RbNi(CO3)2 (space group C2/c) by r2SCAN+U => g(EF) 0.46 per eV per atom
NaTl2IrF6 (space group Fm-3m) by DFT-r2SCAN => average electron effective mass 0.56 m_0
LaZrGa (space group P4/nmm) by DFT-r2SCAN => La 5d PDOS per atom integrated over occupied states 2.2, normalized first moment of the occupied La 5d projected density of states about EF -1.26 eV, La 4f PDOS per atom integrated over occupied states 0.1, normalized first moment of the occupied La 4f projected density of states about EF -0.88 eV, Zr 4d PDOS per atom integrated over occupied states 3.0, normalized first moment of the occupied Zr 4d projected density of states about EF -1.27 eV
CoInZrSe3 (space group Cmcm) by DFT-r2SCAN => formation energy -0.91 eV atom⁻¹
Ti12PdIn3 (space group P4/mmm) by DFT-r2SCAN => average Bader charge of Ti 0.61 e, average Bader charge of Pd -2.35 e, average Bader charge of In -1.68 e
Rh2GeBi (space group Pmc21) by DFT-r2SCAN => volume-normalised absorption cross-section of a small spherical particle in water over 400–700 nm 13 μm²/μm³, volume-normalised absorption cross-section of a small spherical particle in water over 700–1350 nm 3.5 μm²/μm³
Zr3TcHg2 (space group P4/mmm) by DFT-r2SCAN => Zr 4d PDOS per atom integrated over occupied states 3.2, normalized first moment of the occupied Zr 4d projected density of states about EF -1.91 eV, Tc 4d PDOS per atom integrated over occupied states 6.2, normalized first moment of the occupied Tc 4d projected density of states about EF -2.20 eV, Hg 5d PDOS per atom integrated over occupied states 9.8, normalized first moment of the occupied Hg 5d projected density of states about EF -7.78 eV
copper(II) selenate (space group Pnma) by DFT-r2SCAN => effective hole mass parallel to b 4.2 m_0, m*h,∥c 6.3 m_0, hole eff. mass (a direction) 16 m_0
BaCa3Al8 (space group R3m) by DFT-r2SCAN => ε1 at 633 nm -7.5, ε″(633 nm) 18
Rb3AsSe4 (space group Pnma) by r2SCAN+rVV10 => splitting of the top two valence bands 0.00 eV
YMgPd6 (space group P4/mmm) by DFT-r2SCAN => average Bader volume per Y atom 13.0 Å3, average Bader volume per Mg atom 5.5 Å3, average Bader volume per Pd atom 18.5 Å3
C13H14ClN3O2 (space group P21) by r2SCAN+rVV10 => V/N 9.6 Å^3/atom